Simulation summary

the gas-phase ligand exchange TiF4 + SiH2Cl2 → TiClF3 + SiH2ClF by transition-state theory with Eckart tunneling on PBE0-D3(BJ)//ωB97X-D3(BJ) (remark: not checked against measurements) → log10 of the bimolecular rate constant in cm³/(molecule·s) at 100 °C (high-pressure limit) -23.5, log10 of the bimolecular rate constant in cm³/(molecule·s) at 200 °C (high-pressure limit) -21.6, log10 of the bimolecular rate constant in cm³/(molecule·s) at 300 °C (high-pressure limit) -20.2, log10 of the bimolecular rate constant in cm³/(molecule·s) at 400 °C (high-pressure limit) -19.3
Hdmpd adsorbed on Ru(10-11), Hdmpd: 2,4-dimethyl-1,3-pentadiene by RPBE//rev-vdW-DF2 (remark: the same calculation in rev-vdW-DF2 missed its lab check) → adsorbate binding energy (negative = attractive) -0.79 eV, formation energy with CH4(g) and H2(g) as reference states 6.46 eV
aqueous reaction with reactants H2O and GeH2(GeH3)2 and products GeH4 and GeH2(OH)(GeH3), 1 M in pure H2O, no dissociation, no explicit solvent waters by DLPNO-CCSD(T)/CBS//B3LYP-D4 plus ωB97M-V/SMD solvation (remark: checked against only a few measurements) → ΔG of reaction (25 °C) 15.0 kJ mol⁻¹
second intermediate in the aqueous cleavage of the Si-O bond of Si(OH)2F-OSiH3 (a cluster model of SiO2) by acid hydrolysis with H3O⁺, 3 further explicit waters, etchant at 1 mol/L, associative path; at this point: adduct by B3LYP-D4/C-PCM → Si–O distance to the leaving group 1.898 angstrom
pseudomorphic Al on clean TiN(100) by RPBE (remark: the same calculation in r2SCAN+rVV10 missed its lab check on wetting) → energy change per atom on transferring metal from its unstrained bulk to monolayer 1 (negative when it wets) 0.34 eV, energy cost per atom of growing monolayer 2 from strain-free bulk metal 0.12 eV, energy cost per atom of growing monolayer 3 from strain-free bulk metal 0.13 eV, difference in surface energy between the 1 ML-covered and clean substrate, film atoms referenced to the bulk metal 0.61 J/m^2, mean adatom binding energy in the first ML, gas-phase atom reference (positive = bound) 2.82 eV
interstitial H in amorphous In-Ga-Zn oxide (In:Ga:Zn = 3:2:1), 174-atom sample no. 6, Fermi level at the conduction band minimum, against ½H2 by r²SCAN (remark: a learned potential made the glass; the activation energy is too high, to judge by measurements) → formation plus migration energy for long-range diffusion, from the lowest-energy site, charge state +1 -0.07 eV
O vacancy near the interface of HfO2/SiO2 on Si(001), 0.1 Å into the amorphous HfO2 from interface 2, the first interface of SiO2 with HfO2, total charge +1, reaction: H in the O vacancy → the vacancy + H on a nearby anion by HISS + transition-state theory with a kT/h prefactor (remark: one path at one site in one model; the products have a lower arrangement; not checked against measurements) → zero-point-corrected log10 of the reverse reaction rate in s⁻¹ at 125 °C 6.4, zero-point-corrected log10 of the reverse reaction rate in s⁻¹ at 400 °C 9.3
gas-phase reaction MoOF4 + SiH3OH → MoO(OSiH3)F3 + HF, second reactant: a molecular model of a lone silanol, in its smallest model; surface modeled: silica by PW6B95-D3(BJ)//ωB97X-D3(BJ) (remark: not checked against measurements) → molar reaction enthalpy ΔrH at T = 298 K -5.4 kJ mol⁻¹
Si(100)-(2×1), with one Cl on each dimer atom, one impact of a neutral 35 eV Ar atom, incident along the normal, aimed at a point 0.1 Å from the highest Si atom, on a line that passes 0.75 Å from Cl 1.9 Å above the top and 0.10 Å from Si at the top, slab at 0 K, depths below the host's highest atom, negative above it by r2SCAN molecular dynamics (remark: one trajectory, not a mean) → increase in potential energy at t = 1 fs -0.01 eV, increase in potential energy at t = 6 fs 0.08 eV, increase in potential energy at t = 11 fs 1.09 eV, increase in potential energy at t = 16.2 fs 6.71 eV, increase in potential energy at t = 21.1 fs 14.34 eV, increase in potential energy at t = 22.6 fs 14.46 eV
InAl7N8 (Cm), Mn(Al), ordered alloy, Wyckoff position 4b coordinated by 4 N atoms at 1.90 Å on average, using elemental reservoirs by rev-vdW-DF2 with HSE06 band edges (remark: not checked against measurements) → formation energy (EF = Eg/2) 3.33 eV, lowest-formation-energy charge state at midgap 0.00 e
zinc-blende BP (F-43m), F on P's site by HSE06 → most positive stable charge state 1 e, lowest charge state that is stable -1 e
HF on Ge(111) whose top Ge atoms each carry one H, non-dissociative adsorption, θ = 0.80 nm⁻² by r2SCAN+rVV10 → shortest nonbonded H···H distance between adsorbate and surface 1.63 angstrom, maximum adsorption-induced F–H bond length change 0.013 angstrom
amorphous indium-gallium oxide (2:1 In:Ga), In atom (bonded to 6 O; to 7 O without the defect; 2.64 Å from the defect) at an O vacancy (charge 0; the missing O was bonded to 4 In; nearest metals In at 1.9 Å, In at 2.1 Å, In at 2.2 Å, In at 2.6 Å and In at 3.6 Å) by LAK on r2SCAN geometries (remark: such values missed their lab check, which had only other elements; a learned potential made the glass; it may ionize in a larger cell) → C_Q (e²qQ/h) of ¹¹⁵In -227 MHz
an O vacancy in a stack of amorphous HfO2 between TiN(001) electrodes, 7.2 Å from the electrode's outer plane at interface 2, in the amorphous HfO2, at a site bonded to 3 Hf, 8.6×10¹³ per cm² by HSE06 (remark: one site in one model; only metastable here; includes a wider rearrangement of the stack; not checked against measurements) → formation energy with EF at the electrode Fermi level, relative to O2 molecules 6.04 eV, O scavenging energy with the electrode interior taking up this site's O interstitially (negative = energy gain) 7.70 eV, energy to transfer this site's O onto an already vacant N site of the electrode (negative if energetically favourable) 2.02 eV, ΔE for O transfer from this site to the nearest interface (negative = exothermic) 1.57 eV
amorphous InGaZnO4 with a low mass density of 5.24 g cm⁻³, Ga atom (bonded to 4 O at 1.82 to 1.88 Å), non-defective cell, melt-quench realization 8 by HSE06 on r2SCAN geometries (remark: such values missed their lab check; a learned potential made the glass; the sign means little, as η is near 1) → ⁷¹Ga C_Q -8.5 MHz
polar orthorhombic (Pca21) Hf0.5Zr0.5O2 with Lu on 18.8% of the cation sites and compensating vacancies on 4.69% of the O sites, stress-free, one quasi-random Hf13Zr13Lu6O61 cell, single domain, axis 1 the long one and 3 along the polarization as counted from fluorite by r²SCAN (remark: not checked against measurements; the polar phase is strongly distorted) → e33 -0.33 C/m², e31 -0.11 C/m², e32 -0.60 C/m², e15 0.17 C/m², e24 0.76 C/m²
N on O's site in amorphous Ga-Zn oxide (Ga:Zn = 1:5), at an O site originally bonded to Zn at 1.85 Å, Zn at 1.94 Å, Zn at 2.02 Å, Zn at 2.44 Å by DD-PBE0 (remark: a learned potential made the glass; not checked against measurements, and a related check on crystals missed; a single hole may be bound too weakly; one site in one model; includes a lasting rearrangement of the glass) → effective electron–electron correlation energy U 0.04 eV
Al (Fm-3m), Si-O pair (Si on Al's site and interstitial O), 108-site supercell, 3.29 Å apart, sharing 2 host neighbours, O beside 4 Al by r²SCAN → change in total relaxation volume on association of the two defects -0.1 Å³, maximum host-atom displacement 0.16 angstrom, Bader charge on Si -1.64 e, shortest Si-Al interatomic distance 2.78 angstrom, off-center displacement of Si 0.04 angstrom, Bader charge on O -1.85 e
intermediate in the aqueous oxidation of the Ge-Ge bond of Ge(GeH3)F2-GeH3 (a cluster model of germanium) by peracetic acid, 3 further explicit waters, etchant at 1 mol/L, multistep oxidation; at this point: adduct by B3LYP-D4/C-PCM → internuclear distance of the scissile Ge–Ge bond to the leaving group 2.450 angstrom, interatomic distance between Ge and O in the new bond 2.141 angstrom, bond angle between the newly attached and departing groups 86 °
gaseous GaH(NH3), name: amminehydridogallium by ωB97X-D3(BJ) → ZPE 1.144 eV, lowest harmonic vibrational frequency 128 cm⁻¹, highest normal-mode frequency (harmonic) 3638 cm⁻¹
amorphous Al2O3 with 7.2 OH/nm², reaction O-H* + AlMe2(OiPr) → O-AlMe(OiPr)* + CH4 (AlMe2(OiPr) = isopropoxodimethylaluminium) at a full inhibitor layer of aniline (bound by aniline + OH* → C6H6N* + H2O; 4.5 per nm²), surface cell area 1.11 nm², p = 10 Pa by transition-state theory on optB88-vdW//r2SCAN+rVV10 (remark: not checked against measurements; one patch of a glass that a learned potential made; the slab has a lower form; with estimated vibrations) → log10(r_net / s⁻¹) per site at 150 °C, competing reactions neglected -13.7, log10(r_net / s⁻¹) per site at 250 °C, competing reactions neglected -12.1, log10(r_net / s⁻¹) per site at 350 °C, competing reactions neglected -11.0
Y + Tl system (two neutral atoms in free space), lowest electronic state obtained, classical binary collision, repulsive part of the potential only, thallium on yttrium at rest, incident energy in the lab frame by scalar-relativistic r2SCAN (remark: not checked against measurements) → nuclear stopping cross section at 330 eV 786 eV Å², nuclear stopping cross section at 990 eV 1490 eV Å², nuclear stopping cross section at 3299 eV 2840 eV Å², nuclear stopping cross section at 9897 eV 4680 eV Å²
reaction Ti(CH3CH(CH3)O)2* → Ti(CH3CH(CH3)O)(CH3C(CH3)O)* + H* on N/Ti-terminated TiN(100) by harmonic transition-state theory on rev-vdW-DF2 (remark: this method missed its lab check on barriers; the barrier may be too low, as DFT didn't follow the whole path) → base-10 logarithm of the forward reaction rate constant in s⁻¹ at 200 °C 2.2, base-10 logarithm of the forward reaction rate constant in s⁻¹ at 300 °C 4.1, base-10 logarithm of the forward reaction rate constant in s⁻¹ at 400 °C 5.4
SiMe3(OEt) adsorbed on hydroxylated monoclinic HfO2(-111), with 2.3 terminal OH and 2.3 bridging OH per nm², non-dissociative adsorption, θ = 0.76 nm⁻² by RPBE-D3//r2SCAN+rVV10 (remark: not checked against measurements) → electronic adsorption energy ΔE_ads, exothermic negative -1.08 eV
bare monoclinic-phase ZrO2 (-111) substrate, surface Zr atom (bonded to 6 O and H; 1.3 Å below the adsorbate-free surface's top heavy atom) beside intact adsorbed HfCp(NMe2)3, 0.75 nm⁻² coverage by PBEsol ΔSCF on r2SCAN+rVV10 geometries (remark: its lab check passed, but had no case like this; its calibration, in a metal, may not carry over; less sure, as electrons probably drifted into a level that the hole pulls down; less sure for a transition metal in a compound) → Zr 3d5/2 core ionization energy (relative to the vacuum level of the surface with no adsorbate, calibrated using one experimental peak) 186.55 eV
CH3C(C)CH3 adsorbed on the Si-terminated TaSi2(10-12) surface by RPBE//rev-vdW-DF2 (remark: the same calculation in rev-vdW-DF2 missed its lab check) → formation energy with CH4(g) and H2(g) as reference states 4.23 eV
the reaction MoOF3* → MoOF2* + F* on Mo(110) by optB88-vdW//rev-vdW-DF2 (remark: the same calculation in rev-vdW-DF2 missed its lab check) → transition-state energy relative to the adsorbed reactant 0.41 eV
a single Ru adatom at a close-packed step of Ta(110) by r2SCAN+rVV10 (remark: the program warned about an electronic state; the slab's magnetism may be an artefact) → energy at the lower step edge relative to the terrace -0.788 eV
rutile SnO2 (P42/mnm), vacancy of O next to a vacancy of Sn, charge -1, spin 1/2, about C1 symmetry, nucleus: Sn with 6 O at 1.97 to 2.10 Å, 5.04 Å from the atom with the most spin by PBEsol on HSE06 geometries (remark: the isotropic part lacks core polarization) → Fermi contact term of the ¹¹⁹Sn hyperfine interaction 56.2 MHz, ¹¹⁹Sn dipolar hyperfine coupling T (A∥ = a_iso + 2T) -0.72 MHz
W-doped β-Ga2O3 (C2/m, 8.33% of Ga sites substituted, 3.2×10²¹ cm⁻³), r2SCAN cell dimensions of the dopant-free crystal, periodic neutral dopants on 6-coordinate sites with O ligands, local point group m, spin-orbit effects excluded by HSE06 on r2SCAN geometries (remark: not checked against measurements) → theoretical mean energy of the second-lowest majority-spin impurity band in the gap (above the valence band edge) 3.75 eV, theoretical bottom of the second-lowest majority-spin impurity band in the gap (above the valence band edge) 3.62 eV, theoretical top of the second-lowest majority-spin impurity band in the gap (above the valence band edge) 3.84 eV, filling of the second-lowest majority-spin impurity band in the gap 100 %, share on W of the second-lowest majority-spin impurity band in the gap 79 %, projection of the second-lowest majority-spin in-gap impurity band onto the atoms adjacent to W 14 %
I–Si bond cleavage in adsorbed SiI on Cu(111), leaving I* and Si* by rev-vdW-DF2 (remark: not checked against measurements) → ΔEr (each adsorbed species calculated separately) -0.29 eV
K + Co system (two neutral atoms in free space), lowest-energy electronic solution found, vs. two non-interacting atoms by scalar-relativistic CCSD(T) (remark: not checked against measurements) → E_int at R = 0.5 Å 983.0 eV, E_int at R = 0.6 Å 531.0 eV, E_int at R = 0.7 Å 288.2 eV, E_int at R = 0.8 Å 165.2 eV, E_int at R = 0.9 Å 99.88 eV, E_int at R = 1 Å 62.81 eV